{"formula": "ordered ZrTa0.5Nb0.5N2", "sg": "P-6m2", "xc": "PET-OMat-S (machine-learned potential)", "Hill shear modulus [GPa]": 147.5, "Young's modulus E in the Hill approximation [GPa]": 376.5, "elastic stiffness c11 [GPa]": 506.4, "elastic stiffness c12 [GPa]": 177.8, "elastic stiffness c13 [GPa]": 161.1, "elastic stiffness c33 [GPa]": 514.7}
{"formula": "ordered Cd0.6Zn0.4S0.8Se0.2", "sg": "R3m", "xc": "r2SCAN meta-GGA", "remark": "doubtful: it includes the strain energy of another functional's geometry", "formation energy from the elements [eV/atom]": -0.80}
{"formula": "Zr2ScKO6", "sg": "Amm2", "case": "at a pressure of 16 GPa", "xc": "DFT (PBEsol)", "calculated lowest direct bandgap [eV]": 3.906}
{"formula": "Al2CoRh", "sg": "Fm-3m", "xc": "SevenNet-0 (machine-learned potential)", "cell volume per atom [Å³ per atom]": 12.7}
{"formula": "InScCS", "sg": "P3m1", "xc": "DFT-LDA", "remark": "doubtful", "hole conductivity effective mass (directional harmonic mean) [m_0]": 0.386}
{"formula": "GaScCu2O4", "sg": "P-3m1", "xc": "DFT (PBE)", "elastic stiffness c33 [GPa]": 395.5, "elastic stiffness c44 [GPa]": 24.08, "Poisson's ratio from the Hill-averaged bulk and shear moduli": 0.342, "polycrystalline longitudinal sound velocity [km s⁻¹]": 6.276, "transverse acoustic velocity v_T in polycrystalline form [km s⁻¹]": 3.072, "Θ_D (elastic) [K]": 445.1}
{"formula": "Ca3P2", "sg": "P-3m1", "case": "+2% uniaxial deformation along [11-20], cell otherwise fixed", "xc": "GLLB-SC", "effective mass of electrons [m_0]": 0.60}
{"formula": "Zr2Hf3C2N3", "sg": "R3m", "case": "+1.6% biaxial strain parallel to (0001)", "xc": "DFT (PBE)", "density of states within about 0.2 eV of the Fermi energy [states/eV per atom]": 0.245, "energy difference ΔE with respect to the unstrained lattice [meV/atom]": 9.669, "average in-plane stress (σ_xx + σ_yy)/2 (tensile > 0) [GPa]": 7.887}
{"formula": "HfO2", "sg": "Pca21", "case": "+1% [100] uniaxial strain", "xc": "HSE06@PBE", "remark": "doubtful: the k-points may have missed a band edge, or a crossing of bands", "calculated band gap E_g [eV]": 6.25, "experiment": "unstrained HfO2 (phase not stated): band gap = 5.68 eV"}
{"formula": "YAlO3", "sg": "R32", "xc": "GW (G₀W₀@PBEsol)", "calculated band gap E_g [eV]": 6.18}
{"formula": "cubic PbZrO3", "sg": "Pm-3m", "xc": "SCAN", "effective mass of electrons [m_0]": 0.28}
{"formula": "NbAlPb2O6", "sg": "Amm2", "xc": "r2SCAN meta-GGA", "remark": "doubtful", "effective mass of electrons [m_0]": 0.89}
{"formula": "Fe3Zr2Si", "sg": "P63/mmc", "xc": "DFT (PBE)", "cell volume per atom [Å³ per atom]": 14.4}
{"formula": "ordered HfS1.5Se0.5", "case": "free-standing 2D crystal", "xc": "DFT (PBE)", "formation energy from the elements [eV/atom]": -1.53}
{"formula": "Ga2InP3", "sg": "Imm2", "xc": "r2SCAN meta-GGA", "theoretical density [g/cm³]": 4.382, "mean nearest-neighbour distance [Å]": 2.388, "lattice parameter along the a axis [Å]": 3.948, "b lattice parameter [Å]": 11.87, "lattice parameter c [Å]": 5.615, "P-site bond length averaged over the 4 nearest neighbours [Å]": 2.427}
{"formula": "Ga2AlPAs2", "sg": "P3m1", "case": "-1% biaxial strain in the (0001) plane", "xc": "DFT (PBE)", "remark": "doubtful", "static relative permittivity": 13.5}